DFT results

formula; theory; work of separation [J/m²]; shortest distance across [Å]; interface dipole [eV]
Fm-3m CaTe(100) on P-3m1 CaMg2N2(0001); r2SCAN+rVV10; 0.570; 2.37; 0.948
cubic CoCr2O4(100)/cubic TiPtGe(100) interface; r2SCAN+rVV10; 2.97; 1.88; 0.376